DFT results

Calculations on hexagonal Ti5ZnSb3 in No. 193 with DFT-PBEsol yield a total magnetic moment per atom of 0.00 μ_B/atom.